Simulation summary

formula; space group; system; theory; remark; result; measured
Y₂Sc₅N₇; Immm, no. 71; +4.5% shear strain between [010] and [001]; GGA-PBEsol; -; "⟨d_NN⟩ 2.254 Å; shortest Sc–neighbor distance in the first coordination shell 2.219 Å; longest Sc bond length in the first coordination shell 2.337 Å"; -
Al₃PAsSb; P3m1, no. 156; +1.5% shear strain between [0001] and [11-20]; PET-OMAD-S (machine-learned potential); without LO-TO splitting; maximum zone-center phonon frequency (no LO-TO splitting) 415 cm-1; -
Cu₂MnHfS₄; I4̄2m, no. 121; -; MACE-MPA-0 (machine-learned potential); not the ground state; minimum optical phonon frequency ω_min at the Γ point (imaginary modes negative) 55.32 cm-1; -
HfN; Fm-3m; on the lattice of HfC; PET-OMAD-S (machine-learned potential); without LO-TO splitting; maximum zone-center phonon frequency (no LO-TO splitting) 442 cm-1; -
ZnPbAl; P4mm, no. 99; -; GGA-PBEsol; -; volume per atom 22 Å³/atom; -
GdLaCo₄Ni₆; Pmmm, no. 47; -; PBE+U; -; total magnetic moment per atom 0.1 μB/atom; -
Rb₂LiInCl₆; P4/mmm, no. 123; -; PET-OMat-S (machine-learned potential); -; c44 6.32 GPa; -
ScAlO3; R3c; -; GGA-PBEsol; -; calculated smallest direct gap 4.886 eV; -
PbCdTe2; Cm; -; rev-vdW-DF2; -; Fermi velocity averaged over the Fermi surface 3.608 10⁵ m/s; -
MgCdSn2O6; R3; -; GGA-PBE; without LO-TO splitting; maximum zone-center phonon frequency (no LO-TO splitting) 589 cm-1; -
fcc silver; -; -; GGA-PBE; doubtful; DOS within ~0.2 eV of E_F 0.273 states/eV per atom; -
manganese diselenide; Pa3̄, no. 205; +3% biaxial strain in the (001) plane, other dimensions held; GGA-PBEsol; "not the ground state; doubtful"; energy difference ΔE with respect to the unstrained lattice 28.05 meV/atom; -
dhcp aluminum; -; started as P63/mmc; PET-MAD-S 1.6 (machine-learned potential); -; "Hill shear modulus 31.74 GPa; modulus of elasticity (Hill average) 84.79 GPa; c11 139.1 GPa; c12 72.27 GPa; c13 54.10 GPa; c33 137.2 GPa"; Al (fcc, Fm-3m): shear modulus 26 GPa, Young's modulus 70 GPa
HfSiO4; I41md; -; DFT-LDA; -; hole conductivity effective mass (directional harmonic mean) 1.743 m_0; -
YGa2AlN4; Pm; -1.6% biaxial strain in the (001) plane; DFT-LDA; -; "energy difference ΔE with respect to the unstrained lattice 5.537 meV/atom; direction-averaged in-plane stress σ_ip (positive for tension) -4.409 GPa"; -
Al₂PdAu; Fm3̄m, no. 225; on the lattice of Li2PdAu; LDA (VWN); doubtful; Fermi velocity averaged over the Fermi surface 12.87 10⁵ m/s; -
GeBi₂Te₄; -; two-dimensional (2D) nanosheet, +2% biaxial strain in its plane; GGA-PBEsol; doubtful; EA 5.1 eV; -
Mn2P; P-62m; spins ferromagnetic; RPBE; -; formation energy from the elements -0.5 eV atom⁻¹; -
InGaN₂; P4̄m2, no. 115; -; PET-OMat-S+D3(BJ) (machine-learned potential); -; volume per atom 14 Å³/atom; -
SnSb2Te4; -; sheet, +2.4% biaxial strain in its plane; GGA-PBEsol; -; ionization energy 5.2 eV; -
Be₂Ge; Fm3̄m, no. 225; +1.5% biaxial strain in the (110) plane; LDA (VWN); -; DOS within ~0.2 eV of E_F 0.084 states/eV per atom; -
WMo3Se8; P-6m2; -; r2SCAN+D3(BJ); -; calculated smallest direct gap 1.378 eV; -
GeSi₃; R3m, no. 160; at 1.5 GPa; Tersoff (force field); -; minimum optical phonon frequency ω_min at the Γ point (imaginary modes negative) 144.0 cm-1; -
RbAu₃Se₂; P3̄m1, no. 164; -; GGA-PBEsol; -; electron band mass 0.30 m_0; -
NbWCN; Pmm2, no. 25; -; r²SCAN; -; DOS within ~0.2 eV of E_F 0.103 states/eV per atom; -
collapsed tetragonal Ca122; -; -2.4% biaxial strain in the (110) plane, other dimensions held; LDA (VWN); -; DOS within ~0.2 eV of E_F 0.491 states/eV per atom; -
InGa₄Sb₅; R3m, no. 160; -1.5% uniaxial strain along [0001]; GGA-PBEsol; -; volume per atom 30 Å³/atom; -
PbHgO₂; Pmma, no. 51; -; GGA-PBE; -; "lattice parameter a 4.879 Å; lattice parameter b 5.021 Å; D_calc 10.74 g/cm^3; ⟨d_NN⟩ 2.364 Å"; -
Zn₂SSe; P3m1, no. 156; -1.5% biaxial strain in the (0001) plane; Stillinger-Weber (force field); -; volume per atom 21 Å³/atom; -
NaCsGeF6; F-43m; -; GGA-PBE; -; electron band mass 0.67 m_0; -
BaFeV₂O₇; Pmn2₁, no. 31; -; PBE+U; -; "lattice parameter a 5.262 Å; lattice parameter b 5.922 Å; c-axis length 10.85 Å"; -
Ru₄Ge₃Si; R3, no. 146; -2% biaxial strain in the (11-20) plane; GGA-PBE; -; "c-axis length 8.166 Å; D_calc 9.691 g/cm^3; ⟨d_NN⟩ 2.426 Å; shortest Ge–neighbor distance in the first coordination shell 2.434 Å; longest Ge bond length in the first coordination shell 3.094 Å; (112̄0) out-of-plane strain 1.528 %"; -